1. Al5C3N (P63/mmc, no. 194), C_Al center, Wyckoff 4f, x = 1/3, y = 2/3, z = 0.05, chemical potentials most favourable to this defect: r²SCAN with HSE06 band edges (remark: further charges may be stable) defect formation energy of the +1 charge state for EF at the valence band edge 1.65 eV, defect formation energy of the -1 charge state for EF at the valence band edge 5.37 eV